Calculated properties

Formula	Symmetry	System	Method	Static dielectric constant	lab value
cubic SrF2	Fm-3m	+1% biaxial strain in the (110) plane	r²SCAN	6.8	unstrained SrF2 (Fm-3m): static permittivity = 6.45 (single crystal, 300 K, at 8.5 GHz)